When tetragonal C10H16 (P-42_1c) is calculated with r2SCAN+rVV10, the linear pressure coefficient of Eg is 133 meV/GPa, the theoretical ∂Eg/∂(ln V) is -1.58 eV, the theoretical dE_g^dir/d ln V is -1.58 eV and the bulk modulus is 11.9 GPa.

We ran r2SCAN on BaSnO3 (R-3) and found that its avg. Bader vol. (Ba) is 23.9 Å3, its avg. Bader vol. (Sn) is 10.7 Å3 and its avg. Bader vol. (O) is 15.4 Å3.